Ni2TiZrSi2 [R3m] was studied in OFR2, where its hole mass (harmonic mean over directions) equals 0.947 m_e.

Within SCAN+rVV10, La2Si2O7 [P21] (remark: doubtful) is found to have a hole mass (harmonic mean over directions) of 2.791 m_e.